Formula & Symmetry & Method & Remark & Atomic volume [Å^3/atom] \\
\hline
EuSn2 & P-3m1, trigonal & HSE06 & doubtful: it relaxed to a cell whose proportions differ from the given one's by over 8% & 32.1 \\